compound, symmetry, system, method, remark, result
β-Si3N4, P63/m, "O on N's site next to a vacancy of N, in its lowest form at each charge", r2SCAN meta-GGA, the pair may not be bound; not checked against measurements, "minimum eigenvalue of the elastic dipole tensor P(q = +2), electron chemical potential at the VBM (positive for a defect that expands the host) -15.0 eV; middle principal elastic dipole moment at charge +2, Fermi level at VBM (sign convention: positive expands the crystal) -4.6 eV; elastic dipole tensor, max. principal value (q = +2, EF at VBM, > 0 for expansion) 8.7 eV"
sinoite (disilicon dinitride oxide), -, "oxygen divacancy, lowest formation energy configuration for each q", r2SCAN meta-GGA, the supercell may bias an open shell's anisotropy; not checked against measurements, "minimum eigenvalue of the elastic dipole tensor P(q = -1), electron chemical potential at the VBM (positive for a defect that expands the host) -31.1 eV; middle principal elastic dipole moment at charge -1, Fermi level at VBM (sign convention: positive expands the crystal) -7.7 eV; elastic dipole tensor, max. principal value (q = -1, EF at VBM, > 0 for expansion) -0.4 eV"
ferroelectric orthorhombic hafnium oxide, -, "interstitial Mg, lowest-energy structure on the migration pathway", DFT (PBEsol), not checked against measurements, "minimum eigenvalue of the elastic dipole tensor P(q = +2), electron chemical potential at the VBM (positive for a defect that expands the host) 12.8 eV; middle principal elastic dipole moment at charge +2, Fermi level at VBM (sign convention: positive expands the crystal) 15.4 eV; elastic dipole tensor, max. principal value (q = +2, EF at VBM, > 0 for expansion) 29.7 eV"
diamond cubic Si, Fd-3m, "interstitial As, in the lowest form on its migration path", DD-r2SCAN, the same calculation in r2SCAN missed its lab check, "minimum eigenvalue of the elastic dipole tensor P(q = -1), electron chemical potential at the VBM (positive for a defect that expands the host) 3.5 eV; middle principal elastic dipole moment at charge -1, Fermi level at VBM (sign convention: positive expands the crystal) 6.2 eV; elastic dipole tensor, max. principal value (q = -1, EF at VBM, > 0 for expansion) 24.3 eV"